[r²SCAN-D4//ωB97X-D3(BJ)] gas-phase dissociative ionization e⁻ + PhPO3H2 → C6H6O3P (SMILES [O]P(=O)(O)c1ccccc1) + H⁺ + 2 e⁻, parent molecule: phenylphosphonic acid (remark: not checked against measurements): Eth (thermochemical, 0 K) = 18.02 eV
[DD-PBE0 on HSE06 geometries] MgO [Fm-3m], N on O's site next to a vacancy of Mg, charge -2, spin 1/2, about C4v symmetry, nucleus: O with 6 Mg at 2.07 to 2.13 Å, 3.01 Å from the atom with the most spin, mean of 4 alike: ¹⁷O hyperfine coupling (Axx + Ayy + Azz)/3 = 1.86 MHz, ¹⁷O anisotropic HFCC A_aniso (A∥ = A_iso + 2A_aniso) = -0.15 MHz, e²qQ/h for ¹⁷O = 0.34 MHz, atomic spin population (Voronoi partitioning) = -0.001 electrons
[DFT (LDA)] (110)-stacked superlattice of perovskite-structured SrTiO3 and BaTiO3, 2 and 2 cation planes in turn, stress-free, space group Pc, pseudocubic axes a ≤ b, single domain at 0 K and fixed strain (remark: the same calculation in r2SCAN+rVV10 missed its lab check; the cell is polar, so this may be a frozen ferroelectric's response; omits the quantum motion that keeps real SrTiO3 non-polar): avg. static dielectric constant κ = 257, static εr normal to the layers = 203, static dielectric constant ε0 in the a direction = 177, static permittivity εb = 177, static dielectric tensor component εcc = 415
[ωB97M-V//ωB97X-D3(BJ)] gas-phase ion-pair formation e⁻ + CH2NHMe → MeN=CH2⁺ + H⁻ + e⁻, parent molecule: methylaminomethyl radical (remark: not checked against measurements): Eth (thermochemical, 0 K) = 9.73 eV
[r²SCAN+rVV10//rev-vdW-DF2] N2H4(ads) on Cu(111) (remark: the same calculation in rev-vdW-DF2 missed its lab check): surface binding energy of the adsorbate, Eb (negative if bound) = -0.99 eV, formation energy relative to NH3(g) and H2(g) = 1.06 eV
[r²SCAN+rVV10 in VASP] MoF6 on Ru(0001)-(1×1)-H with H in fcc hollow sites, non-dissociative adsorption, θ = 0.99 nm⁻² (remark: not checked against measurements): adsorption energy, negative when adsorption is favourable = -0.59 eV
[scalar-relativistic MP2] potassium–arsenic neutral-atom pair in isolation, lowest state found, head-on (180° c.m. scattering), c.m. energies (remark: not checked against measurements): r_min at 1000 eV = 0.527 Å
[r²SCAN with semicore states] a-In2O3, In atom (bonded to 6 O at 2.10 to 2.32 Å), quenched sample no. 4, free of defects (remark: such values missed their lab check, which had only other elements; a learned potential made the glass): ¹¹⁵In NMR quadrupolar coupling parameter C_Q = 194 MHz
[HSE06-D3(BJ)//r²SCAN+rVV10] α-cristobalite SiO2(101) with 4.9 single silanols per nm², etch step (*O)3SiCl + HF(g) + H2O(g) → (*O)2SiClF + *OH + H2O(g) (HF breaking the Si-O back bond, with H2O as the proton's relay), 1.63 nm² cell: bottom of the slab's unoccupied states relative to vacuum at the end of the step, with any evolved gas removed = -1.41 eV
[PBEsol (partly with r²SCAN force constants) + T-matrix and Boltzmann transport] Si, substitutional Zr atom, charge state 0, optimized geometry with off-center Zr, 1E20 defects/cc (remark: the same calculation in r2SCAN missed its lab check; from a small supercell, whose images affect the defect strongly): decrease in the lattice contribution to the thermal conductivity at room temperature = 60 %, Δ(1/κ) at room temperature = 12 m K/kW
[ωB97X-D3(BJ)] gaseous BH2(CF3)⁺, doublet, cation of: (trifluoromethyl)borane: center-to-ligand B-H separation = 1.181 Å, B–C separation = 2.028 Å, C–B–H interatomic angle = 104 degrees, θ(H–B–H) = 152 degrees
[HSE06 on r²SCAN geometries] amorphous oxide with a metal composition of In:Ga:Zn = 1:1:4, O atom (bonded to 1 Ga and 3 Zn; 3.28 Å from the defect) at an O vacancy (charge 0; the missing O was bonded to 1 In and 3 Zn; nearest metals Zn at 1.5 Å, Zn at 1.7 Å, Zn at 1.8 Å, In at 2.3 Å and Zn at 3.3 Å) (remark: such values missed their lab check; a learned potential made the glass): oxygen-17 quadrupolar coupling C_Q = -3.03 MHz
[r²SCAN ΔSCF on r²SCAN+rVV10 geometries] β-Si3N4 (0001) facet functionalized with NH2 at 6.0/nm² and NH at 6.0/nm², N atom (in C7H14HfN3; bonded to H, N and Hf; accepting an H bond from N) of the adsorbed product of the step N-Hf(C5H5)(NMe2)2* + N2H4 → N-Hf(C5H5)(NMe2)(NHNH2)* + HNMe2 (earlier: HfCp(NMe2)3 binds at N-H and loses NMe2 as HNMe2), θ = 0.67 nm⁻² (remark: its lab check passed, but had no case like this; the product may have lower forms): N 1s XPS binding energy referred to the vacuum level of the surface before adsorption and calibrated to a single measured peak = 402.82 eV, EB(N 1s) − EB(substrate N 1s) = 2.40 eV, N 1s XPS shift due to initial-state effects, measured from the substrate's own peak = 1.75 eV, core-hole screening contribution to the N 1s BE shift relative to the substrate signal = 0.65 eV
[r²SCAN+rVV10] bare W(110), bis(ethylcyclopentadienyl)ruthenium adsorbed on a full inhibitor layer of pyridine (bound by pyridine → C5H4N* + ½ H2; 4.7 per nm²), 1.48 nm² cell: closest C···H contact, C of the molecule to H of an inhibitor = 2.63 Å, height of the precursor's Ru relative to the undisturbed layer's topmost non-H atom = 3.1 Å, net molecular charge in the adsorbed state (Bader partitioning) = 0.01 e
[DFT (r2SCAN)] YAG (Y3Al5O12), Al-site Zr, 16a site, CN = 6 (O), d_avg = 1.92 Å: unpaired electron count at charge +1 = 0.0, unpaired electron count at charge 0 = 1
[ωB97X-D3(BJ)] the transition state of the gas-phase silylation IrCl3 + SiH4 → Ir(SiH3)Cl2 + HCl, triplet path, step 2 of 2: magnitude of the imaginary wavenumber = 683 cm^-1, iridium–hydrogen interatomic distance for the additional bond joining the reactants = 1.63 Å, order of the additional iridium-hydrogen bond between the two reacting species from Mayer analysis = 0.52, sum of Hirshfeld charges on the atoms of the first reactant = -0.15 e, spin density summed over the first reactant's atoms = 1.97